Computed values

compound, method, areal binding energy [meV/Å^2], van der Waals gap [angstrom], interface dipole [eV]
monolayer MoSSe stacked on monolayer PdSe2, r2SCAN+rVV10, 16.06, 3.381, -0.032
monolayer Cu2WS4 stacked on monolayer antimonene, r2SCAN+rVV10, 12.66, 3.38, 0.118
monolayer HfNBr stacked on monolayer PtSe2, r2SCAN+rVV10, 13.63, 3.546, -0.109
monolayer PtTeS stacked on monolayer TiNBr, r2SCAN+rVV10, 12.22, 3.379, 0.112